Calculated properties

ordered GeSe0.25S0.75 [No. 2], Ni interstitial, ordered phase of the alloy by r²SCAN+rVV10 with HSE06 band edges (remark: a lower state may be missing; less sure for a partly filled d or f shell; a charge may not be stable) => charge-state transition level (2+/+) referenced to the VBM 0.21 eV, charge-state transition level (2+/+) under the CBM 1.40 eV, charge-state transition level (0/2-) referenced to the VBM 1.35 eV, charge-state transition level (0/2-) under the CBM 0.27 eV
a-InZnO (In:Zn = 5:1), O atom (bonded to 1 In and 3 Zn; 3.86 Å from the defect) at interstitial H (charge -1; as a hydroxyl; nearest metals Zn at 2.5 Å, Zn at 2.7 Å, In at 2.8 Å, In at 2.8 Å and In at 2.9 Å) by r²SCAN (remark: such values missed their lab check; a learned potential made the glass; it may ionize in a larger cell; metals trap two of the electrons, and in HSE06 such forms are almost never as stable as charge +1) => ¹⁷O NMR quadrupolar coupling parameter C_Q -2.89 MHz, asymmetry parameter of the nuclear quadrupole interaction 0.64
wurtzite Al0.67Sc0.33N with 8.33% of the anions replaced by As, stress-free, Al32Sc16N44As4 SQS supercell, one configuration, monodomain by HSE (remark: not checked against measurements) => piezoelectric constant e33 1.67 C m⁻², piezoelectric constant e31 -0.54 C m⁻², piezoelectric constant e15 -0.23 C m⁻², e31,f -1.27 C m⁻²
hydroxylated α-phase Al2O3(0001) at 15.3 bridging OH per nm², reaction O-H* + (O)2SiH(NMe2)* → (O)3SiH* + HNMe2 (later ligand exchange; following O-H* + SiH(NMe2)3 → O-SiH(NMe2)2* + HNMe2 and then O-H* + O-SiH(NMe2)2* → (O)2SiH(NMe2)* + HNMe2; the grafted Si is bonded to two O of the surface), cell area 1.37 nm² by r²SCAN+rVV10 (remark: not checked against measurements; the by-product is still bonded) => reaction energy to the adsorbed products, before desorption -0.08 eV, energy of desorption of the volatile reaction product 0.60 eV
a-InGaZnO (In:Ga:Zn = 2:3:1), O atom (bonded to 3 Ga; 3.03 Å from the defect) at an O vacancy with one H 2.5 Å away (charge -1; as H on metal; the missing O was bonded to 2 Ga and 1 Zn; the metals nearest to the vacant site are Ga at 1.4 Å, Zn at 1.6 Å, Ga at 2.9 Å, Ga at 3.4 Å and Zn at 3.4 Å) by r²SCAN (remark: such values missed their lab check; a learned potential made the glass; metals trap two of the electrons, and in HSE06 such forms are almost never as stable as charge +1) => ¹⁷O NMR quadrupolar coupling parameter C_Q 4.24 MHz, asymmetry parameter of the nuclear quadrupole interaction 0.42
perovskite-structured KNbO3, (111) film, ε_biax = +2%, Cm, pseudocubic axes ordered a ≤ b ≤ c by LDA (remark: the same calculation in r2SCAN+rVV10 missed its lab check; the cell is polar, so this may be a frozen ferroelectric's response; r2SCAN+rVV10 missed a lab check of how strain shifts anatase's soft mode) => soft-mode wavenumber along a 212 cm⁻¹, soft-mode frequency ω_s in the b direction 189 cm⁻¹, frequency of the soft mode polarized along c 189 cm⁻¹, Δε_soft/ε_ion along a 0.62, soft-mode fraction of the ionic dielectric constant along b 0.54, soft-mode fraction of the ionic dielectric constant along c 0.54
hydroxylated m-HfO2(-111) with terminal and bridging OH coverages of 2.3 and 2.3 nm⁻², Ru atom (in C8H10O2Ru; bonded to 6 C, and to O of the surface) of the adsorbed product of the step Ru(dmbd)(CO)3 → Ru(dmbd)(CO)2* + CO (dmbd = 2,3-dimethylbutadiene), adsorbed at a surface density of 0.76 × 10¹⁴ per cm² by r²SCAN ΔSCF on r²SCAN+rVV10 geometries (remark: its lab check passed, but had no case like this; its calibration, in a metal, may not carry over; the product may have lower forms; less sure for a transition metal in a compound) => binding energy E_b of the ruthenium 3d5/2 level with respect to the vacuum level of the surface without adsorbates (calibrated to one measured line) 286.32 eV
ordered AlSb0.5As0.5 [No. 115], Al-site La, ordered alloy, chemical potentials referenced to the elemental phases by rev-vdW-DF2 with HSE06 band edges (remark: not converged with the cell's size; not checked against measurements) => E_form (E_F at midgap) 0.11 eV, most stable charge state with the Fermi level at midgap 0.00 e
Nb2N [No. 162], N-site In, most favorable crystallographically distinct site by PBEsol on r²SCAN geometries (remark: not checked against measurements) => defect formation energy of dissolved In, chemical potentials set by bulk In and N2 9.71 eV
amorphous In-Zn oxide (In:Zn = 1:3), H atom (of a hydroxyl; nearest O at 0.977 and 1.99 Å; its O has Zn at 1.94 Å (which has 4 O), Zn at 2.14 Å (5 O), In at 2.45 Å (4 O)) at interstitial H (charge -1; as a hydroxyl; nearest metals Zn at 2.4 Å, Zn at 2.9 Å, In at 2.9 Å, Zn at 2.9 Å and In at 3.0 Å) by r²SCAN (remark: such values missed their lab check, which had only other elements; a learned potential made the glass; it may ionize in a larger cell; metals trap two of the electrons, and in HSE06 such forms are almost never as stable as charge +1; includes a lasting rearrangement of the glass) => quadrupolar coupling C_Q(²H) 0.264 MHz, asymmetry parameter of the nuclear quadrupole interaction 0.03
BP [No. 216], thallium on a boron site at a coherent twin boundary (CTB) on (111), rotational twin, charge state 0 by r²SCAN (VASP) => minimum Tl–P separation for the site nearest the fault plane 2.344 Å, distance of the Tl atom from its nominal position when occupying the site nearest the fault plane 0.03 Å, Q_Bader(Tl), far from the fault 0.3 e, smallest thallium–phosphorus separation well away from the fault 2.342 Å, off-center displacement of Tl far from the fault 0.01 Å, relaxation volume at a bulk-like site far from the fault plane 23.5 Å³
a shorted capacitor of wurtzite Al0.67Sc0.33N (0001) on Pt(111) and under W(110), 8 cation planes thick, ordered alloy with zigzag chains of the rarer cation, fcc Pt and bcc W strained to fit the film, abrupt single-domain model, polarized toward the top interface by TASK on r²SCAN+rVV10 geometries (remark: not checked against measurements; an electrode reconstructed) => out-of-plane electric field in the film (negative when opposite to the polarization) -2.6 MV/cm
InMe3 adsorbed on bare anatase TiO2(001), associative (non-dissociative) adsorption at 0.78 nm⁻² by r²SCAN+rVV10 (remark: not checked against measurements; partly dissociated, with a bond stretched by over 18%; the real surface's reconstruction is left out; the surface is metastable, as it has a lower form; at best metastable, as a reacted form is lower in r2SCAN+rVV10; a bond of the surface opens) => adsorption energy, defined as E(adsorbate/surface) − E(surface) − E(free adsorbate) -1.91 eV
(2×1)-reconstructed Si(100) surface with each dimer capped by one NH2 and one H and all NH2 on the same side of the row, band of the scissor of NH2 bonded to Si (4 modes per cell), 1.2 nm² surface cell by r²SCAN+rVV10 (remark: not checked against measurements) => infrared intensity per cell for polarization perpendicular to the surface 41 km/mol
a-InGaZnO (In:Ga:Zn = 1:3:6), Ga atom (bonded to 4 O; 3.54 Å from the defect) at an O vacancy with one H 3.7 Å away (charge -1; as H on metal; the missing O was bonded to 1 Ga and 3 Zn; the metals nearest to the vacant site are Ga at 1.3 Å, Ga at 1.7 Å, Zn at 2.3 Å, Zn at 3.3 Å and Zn at 3.4 Å) by HSE06 on r²SCAN geometries (remark: such values missed their lab check; a learned potential made the glass; metals trap two of the electrons, and in HSE06 such forms are almost never as stable as charge +1; the sign means little, as η is near 1) => C_Q (e²qQ/h) of ⁷¹Ga -14.1 MHz
(CH3)3CNH2* → CH3C(CH2)(CH3)NH2* + H* step on rhodium(111) carrying 2.5 preadsorbed N,N'-dimethylacetamidinate (Me-amd) ligands per nm², 1.57 nm² cell, Me-amd: N,N'-dimethylacetamidinate by RPBE//rev-vdW-DF2 (remark: the reactant is unbound in this method, so this means little) => energy barrier for the surface reaction from the adsorbed initial state 0.96 eV